First-principles data

r2SCAN gives a near-interface O vacancy with N incorporated in an amorphous Al2O3/bixbyite In2O3(001) stack (in the amorphous Al2O3, 1.9 Å away from interface 1) (remark: one site in one model; the same calculation in HSE06 missed its lab check) an ε(+1/0) relative to the valence band maximum of bixbyite In2O3 of 1.23 eV.